NiPt5Fe2 [I4/mmm], -1.2% biaxial strain in the (001) plane | HISS | volume per atom 14.3 Å3/atom